Calculated properties

According to DFT (PBEsol), Pd-segregated Cu(111)/Ti(0001) coincidence interface (A = 0.66 nm² per solute, coincidence lattice of 4:3 surface meshes, azimuthal rotation 30°, Ti strained by -0.6% and -0.6%) (remark: the same calculation in r2SCAN missed its lab check; an idealized interface, with no sites tried inside the Ti; the conductor would break within itself first) has a Rice-Wang change in the work of separation per solute atom (negative if embrittling) (solute on the Ti fracture surface) of -0.31 eV.
At the binary-encounter-Bethe (BEB) theory on Hartree-Fock orbitals with an ωB97M-V threshold level, gaseous Cu(OH)(iPr-amd) (name: (N,N'-diisopropylacetamidinato)(hydroxo)copper) (remark: not checked against measurements) shows a total electron-impact ionization cross section at 50 eV of 25.0 Å², a total electron-impact ionization cross section at 70 eV of 27.2 Å², a total electron-impact ionization cross section at 100 eV of 27.2 Å², a total electron-impact ionization cross section at 200 eV of 22.6 Å², a total electron-impact ionization cross section at 500 eV of 13.8 Å² and a total electron-impact ionization cross section at 1000 eV of 8.57 Å².
At the binary-encounter-Bethe (BEB) theory on G0W0 levels//ωB97X-D3(BJ) level, gaseous MoCp(OH) (name: (cyclopentadienyl)(hydroxo)molybdenum) (remark: not checked against measurements) shows an electron-impact ionization rate coefficient (Maxwellian electrons, kT = 2 eV) of 2.2e-15 m³/s, an electron-impact ionization rate coefficient (Maxwellian electrons, kT = 3 eV) of 1e-14 m³/s, an electron-impact ionization rate coefficient (Maxwellian electrons, kT = 5 eV) of 4.6e-14 m³/s and an electron-impact ionization rate coefficient (Maxwellian electrons, kT = 10 eV) of 1.8e-13 m³/s.
According to r²SCAN+rVV10, the reaction Al* + 3 F* + Htfac(g) → Al vacancy + AlF2(tfac)(g) + HF(g) (tfac = trifluoroacetylacetonate) at a top Al atom (originally bonded to 6 F) on α-AlF3(01-12) at its sixfold-coordinated site (simulation cell with a 1.92 nm² cross-section parallel to the surface) (remark: this method missed its lab check on which materials etch) has an overall reaction energy per atom removed of 4.72 eV.
According to optB88-vdW//rev-vdW-DF2, the reaction AlH(CH3)2* → AlH(CH3)* + CH3* on Al/Ir-terminated IrAl(110) precovered with 3.9 Al per nm² (1.02 nm² cell) (remark: the same calculation in rev-vdW-DF2 missed its lab check on clean surfaces' barriers; the saddle is mainly another motion than the bond's breaking) has an energy of the transition state relative to the gas-phase reactant of -1.10 eV.
At the r2SCAN meta-GGA level, iodine trapped by the aluminum vacancy in platinum dialuminide (Fm-3m) (4 Pt and 6 Al around I, counting Al vacancy formation relative to pure Al, I supplied by HI with loss of H2) (remark: not checked against measurements) shows a solution energy (without zero-point energy) of 3.19 eV and a solution energy (with zero-point energy) of 3.21 eV.
According to PBEsol + Landauer transport, the (32-54) twin–matrix interface in TaN (structure type WC) (remark: the same calculation in r2SCAN missed its lab check on pure metals' clean boundaries; sensitive to the cell, as the crystal has few channels; its magnetic state is unsure) has a specific resistance of one spin channel alone (spin up) of 64.4 fΩ m² and a specific resistance of one spin channel alone (spin down) of 64.4 fΩ m².
At the RPBE level, diffusion of the pair of substitutional Cl and a vacancy on Ru sites along the Σ3 (112)[1-10] symmetric tilt grain boundary in CsCl-type RuAl (remark: not checked against measurements) shows a segregation energy from the same defect in bulk RuAl (negative if bound) of -1.50 eV.
According to RPBE on r²SCAN+rVV10 geometries, a shorted capacitor of polar (Pca21) Hf0.5Zr0.5O2 (001) between Ti-ended TiN(111) electrodes (8 cation planes thick, ordered alloy, rock-salt TiN strained to fit the film, abrupt single-domain model, polarization counted from cubic fluorite, with Zr in place of all the outermost cations at its top interface) (remark: not checked against measurements) has an energy difference between the polarities (polarized up minus down) of 0.06 J/m².
At the r²SCAN+rVV10 level, a single P adatom on one-layer MoTe2 (remark: not checked against measurements) shows an adsorption energy from the free atom (negative if bound) of -0.686 eV.
At the r2SCAN meta-GGA level, a Zn atom (bonded to 3 O and 1 H; to 4 O without the defect; 1.87 Å from the defect) at an O vacancy holding two H (charge 0; as two H on metals; the missing O was bonded to 1 Ga and 2 Zn; nearest metals Ga at 1.9 Å, Zn at 1.9 Å, Zn at 2.1 Å, Zn at 3.1 Å and Ga at 3.3 Å) in amorphous oxide with a metal composition of In:Ga:Zn = 1:1:2 (remark: such values missed their lab check; a learned potential made the glass) shows a quadrupole coupling C_Q of ⁶⁷Zn of 29.5 MHz and a field-gradient asymmetry η of 0.56.
According to ωB97M-V/SMD//B3LYP-D4, the aqueous reaction Si(CH3)3(NHSiF3) + HF → Si(CH3)3(NH2) + SiF4 (undissociated molecules at 1 mol/L in pure water, no explicit solvent) (remark: checked against only a few measurements; the continuum hydrates HF too weakly) has a Gibbs energy of reaction at 25 °C of -30.5 kJ/mol and an electronic energy of reaction of -21.9 kJ/mol.
According to DFT (PBEsol), silver atoms randomly occupying aluminum lattice sites in aluminium (Fm-3m) (12.0 defects per 100 lattice sites) has a typical distance from Ag to the nearest Ag of 2.92 Å, a typical distance from Ag to the nearest Al of 2.81 Å and a typical distance from Al to the nearest Al of 2.82 Å.
At the transition-state theory with Eckart tunneling on ωB97M-V//ωB97X-D3(BJ) level, the gas-phase conversion of In(CH3)(OH)2 to In(OH)3 via protonolysis by H2O with release of CH4 (remark: this method missed its lab check on rates) shows a log10 of the reaction probability per collision (100 °C, high-pressure limit) of -14.9, a log10 of the reaction probability per collision (200 °C, high-pressure limit) of -12.8, a log10 of the reaction probability per collision (300 °C, high-pressure limit) of -11.3 and a log10 of the reaction probability per collision (400 °C, high-pressure limit) of -10.2.
At the r2SCAN meta-GGA level, interstitial nitrogen in cubic diindium trioxide (total magnetic moment 2 μB for q = +1 and 1 μB for q = 0) (remark: from an extrapolated curve; such barriers missed their lab check, and real ones can be far lower) shows a classical capture barrier from the configuration-coordinate curves (electron capture at charge +1) of 0.20 eV and a Marcus capture barrier (electron capture at charge +1) of 0.19 eV.
According to HSE06 hybrid DFT, a substitutional germanium impurity at the aluminum site in ordered AlSb0.75As0.25 (P-43m) (ordered alloy) (remark: a lower state may be missing; a charge may not be stable; a further charge may be stable; this method missed its lab check) has a lowest stable charge of -1 e.